Q: What does PBE give for orthorhombic HfSnGe₂O₈ [C222]?
A: The atomic volume is 12.6 Å^3/atom.

Task: estimate the r²SCAN+rVV10 result for Au on the Pd site in Heusler LiPd₂Ge [Fm-3m] (1 in every 16 substituted).
Answer: N(E) within ~0.4 eV of E_F 0.421 states/eV per atom

Task: estimate the LDA result for the (11-20) surface of InGaNAs [P3m1] (5.3 Å film).
Answer: nearest-neighbor distance averaged over all atoms 2.129 Å, film thickness measured between the outermost atomic centers 4.629 Å and shortest interatomic distance 1.872 Å

Q: What does PBE give for trigonal AlInGa₂O₆ [P-3m1] (remark: doubtful: the cell and its end members may not have kept one structure)?
A: The ΔE_mix vs. P63/mmc InGaO₃ and P63/mmc AlGaO₃ is 33.89 meV atom⁻¹.

Q: What does PBE+D3(BJ) give for a 2D form of monoclinic Bi₃SbTe₆ [Pm] (1 ML)?
A: The cleaving energy is 0.45 J/m2.

Task: estimate the PBEsol result for the (001) surface of orthorhombic Ti₃Sn (9.4 Å thick layer).
Answer: surface energy per unit area 1.76 J/m2

Q: What does PET-OMat-S (machine-learned potential) give for a neutral Cu interstitial in Ge2PbC3 [P3m1] (24-atom cell, from the pure elements)?
A: The formation energy is 2.96 eV.

Q: What does r2SCAN give for monoclinic HfSSe [C2/m]?
A: The computed energy band gap is 0.71 eV.

Task: estimate the PW91 result for the (100) surface of monoclinic HfZrO₄ [P2₁] (10.1 Å thick layer).
Answer: VBM depth below vacuum 7.13 eV

Q: What does vdW-DF-cx give for monoclinic NbMoSi₃C₅ [Cm] (remark: doubtful: it includes the strain energy of another functional's geometry)?
A: The ΔE_mix vs. Imm2 Nb₂Si₃C₅ and Imm2 Mo₂Si₃C₅ is 5.992 meV atom⁻¹.

Task: estimate the PBE result for the (11-20) surface of RbLaO2 [R-3m] (3.8 Å film).
Answer: surface energy per unit area 0.52 J/m2

Task: estimate the LDA result for the (11-20) surface of La2Ni2I [P-6m2] (4.1 Å film).
Answer: surface energy per unit area 1.14 J/m2

Q: What does PBE give for Ta4NbN5 [Amm2]?
A: The N(E) within ~0.4 eV of E_F is 0.069 states/eV per atom.

Task: estimate the r2SCAN result for P on the As site in β-BaZn₂As₂ (1 in every 10 substituted).
Answer: substitutional energy 0.03 eV

Task: estimate the HSE06 result for SnGeO4 [Cmmm].
Answer: computed width of the largest electronic gap close to E_F 2.393 eV and computed HOMO-LUMO energy gap ΔE_HL 2.393 eV

Q: What does LAK give for monoclinic In₂HfSiO₇ [Cm] (remark: doubtful: it includes the strain energy of another functional's geometry)?
A: The E_f is -2.77 eV/atom.

Task: estimate the PBE+D3(BJ) result for a 2D form of monoclinic BiSb₃Te₆ [Cm] (2L).
Answer: VBM depth below vacuum 4.72 eV

Task: estimate the r2SCAN result for monoclinic Cd₅STe₄ [Cm].
Answer: a 7.864 Å, cell parameter along the b axis 4.549 Å, c 18.73 Å, mass density 5.529 g cm⁻³, nearest-neighbor distance averaged over all atoms 2.748 Å and average distance from S to its 4 nearest neighbors 2.658 Å

Task: estimate the LDA result for rhombohedral NaBiAsBr [R3m].
Answer: computed width of the largest electronic gap close to E_F 0.743 eV and computed HOMO-LUMO energy gap ΔE_HL 0.743 eV

Task: estimate the SevenNet-l3i5 (machine-learned potential) result for Hg2SSe [P3m1].
Answer: atomic volume 29.0 Å^3/atom

Q: What does HSEsol give for a sheet of 1T-SnSe2 [P-3m1] (1 layer)?
A: The computed minimum direct band gap is 1.764 eV.
Experimentally, bulk SnSe2 (CdI2 type, P-3m1) has a smallest direct gap of 1.97 eV (single crystal, 77 K, allowed direct transitions, optical absorption edge).

Task: estimate the PBEsol result for a neutral Cr-on-B antisite in calcite-type CrBO₃ (40 atoms per supercell).
Answer: average nearest-neighbor outward relaxation at the defect site 0.202 Å and displacement d_max of the most displaced host atom 0.227 Å

Task: estimate the PET-MAD-S 1.6 (machine-learned potential) result for InGa2Al2As5 [R3m].
Answer: compression modulus 63 GPa

Q: What does LDA give for a sheet of CdZnCl4 [C2/m] (1 layer)?
A: The VBM depth below vacuum is 8.06 eV.